r2SCAN shifted to the HSE06 gap gives Ac2RuO5 (space group No. 87) a n⊥c (λ = 589 nm) of 2.46 and a refractive index n in the crystallographic c direction at λ = 589 nm of 2.74.
r2SCAN meta-GGA gives Rb2Se3O7 (space group No. 2) a mean Bader effective charge QB of Rb of 0.90 e, a mean Bader effective charge QB of Se of 2.00 e and a mean Bader effective charge QB of O of -1.11 e.
r2SCAN meta-GGA predicts that LiCu3MnSe4 (space group No. 215) has a mean atomic volume of 20.3 A^3/atom.
r2SCAN meta-GGA predicts that Sc5BS4 (space group No. 87) has an unscreened plasma frequency of 4.11 eV, a root-mean-square Fermi velocity of 6.10 ×10⁵ m/s, a ρ0 × λ of 18.0 ×10⁻¹⁶ Ω m², a minimum plasma frequency of 3.90 eV, a plasma frequency along the direction where it is highest of 4.49 eV and a resistivity–mean free path product along the best axis of 15.4 ×10⁻¹⁶ Ω m².
r2SCAN meta-GGA gives Pd3AuSn2 (space group No. 26) a real relative permittivity (n² − k²) at 633 nm of -6.4 and an imaginary part of the dielectric function at 633 nm of 14.
r2SCAN meta-GGA gives LaRhPtAs2 (space group P4/nmm) an avg. Bader vol. (La) of 21.0 Å^3, an avg. Bader vol. (Pt) of 21.4 Å^3, an avg. Bader vol. (Rh) of 18.7 Å^3 and an avg. Bader vol. (As) of 17.6 Å^3.
r2SCAN+U predicts that PbMnO3 (space group No. 221) has a n(Pb 6s) per atom summed over filled states of 1.8, a Pb 6s-band center vs. EF (occupied states) of -5.59 eV, a n(Pb 6p) per atom summed over filled states of 0.9, a Pb 6p-band center vs. EF (occupied states) of -3.54 eV, a n(Mn 3d) per atom summed over filled states of 4.8 and a Mn 3d-band center vs. EF (occupied states) of -4.37 eV.
r2SCAN+rVV10 gives BaSn3I8 (space group No. 166) a Sn–I nearest-neighbor distance of 3.19 angstrom and a Ba–I nearest-neighbor distance of 3.39 angstrom.
r2SCAN meta-GGA gives NaNbO3 (space group No. 221) an avg. Bader vol. (Na) of 8.9 Å^3, an avg. Bader vol. (Nb) of 8.7 Å^3 and an avg. Bader vol. (O) of 14.6 Å^3.
HSE06 hybrid DFT predicts that ordered RbNa0.5Li0.5O (space group No. 72) has a theoretical Eg (direct) of 4.10 eV and a bandgap calculated with spin–orbit coupling (SOC) of 4.05 eV.
r2SCAN+U predicts that LiVF3 (space group No. 161) has a magnetisation μ0M of 0.64 T.
r2SCAN meta-GGA gives ScFe2Ge2 (space group No. 139) an unscreened plasma frequency of 3.74 eV, a root-mean-square Fermi velocity of 4.64 ×10⁵ m/s, a ρ0 × λ of 18.2 ×10⁻¹⁶ Ω m², a minimum plasma frequency of 3.68 eV, a plasma frequency along the direction where it is highest of 3.86 eV and a resistivity–mean free path product along the best axis of 18.1 ×10⁻¹⁶ Ω m².